Crystal  Space group  Method  Remark  Formation energy [eV per atom]
TiVW2  F-43m  RPA@r2SCAN  -  -0.02
NbW3CN3  P-6m2  PET-OMAD-S (machine-learned potential)  -  -0.61
HfGaAl  Imma, No. 74  PET-OMat-S (machine-learned potential)  -  -0.41
LiCa₃Ru₂Ga₆  R3m, No. 160  r²SCAN  -  -0.43
Y₃LiAl₃Ge₂  P-62m, No. 189  r²SCAN  -  -0.68
Zr2TiHfN4  P3m1  r²SCAN  -  -1.83
Sr₂N₂Cl  C2/c, No. 15  GGA-PBEsol  -  -1.29
Mg2Mn2SeTe3  P-4m2  AM05  not the ground state; doubtful: it includes the strain energy of another functional's geometry  -0.39
BeZnS₂  I-42d, No. 122  vdW-DF-cx  doubtful: it includes the strain energy of another functional's geometry  -1.04
MnNi7  Fm-3m  TM  -  -0.06
CuMn₂InS₄  I-42m, No. 121  r²SCAN  -  -0.91
A15 Ti₃Ir  -  HSE  -  -0.61
platinum diphosphide (PtP₂)  C2/c, No. 15  LDA  doubtful: it includes the strain energy of another functional's geometry  -0.64
WSTe  C2/m, No. 12  r2SCAN+rVV10  -  -0.27
Li₃VSe₄  P-43m, No. 215  rSCAN  doubtful: it includes the strain energy of another functional's geometry  -1.11
Zr₂NTe  P6₃/mmc, No. 194  r2SCAN+SOC  -  -1.32
AlZr₃Ti₂  P4/mmm, No. 123  r2SCAN+SOC  -  -0.10
ordered KLiS₀.₅Se₀.₅  P4mm, No. 99  PET-MAD-S 1.6 (machine-learned potential)  -  -1.44
RhCu2Al4  Cmmm  LDA  -  -0.51
LiIn₅  P4/mmm, No. 123  PET-OMat-S (machine-learned potential)  -  -0.09
SrCaSc2N2O2  Pm  HSE  -  -2.22
Rb₂ZnGeSe₄  I-42m, No. 121  HSE  -  -0.92
TiReSeTe₃  P3m1, No. 156  GGA-PBEsol  doubtful: it includes the strain energy of another functional's geometry  -0.21
In₄B₃Sb₃As₄  R3m, No. 160  PET-OMat-S (machine-learned potential)  -  0.28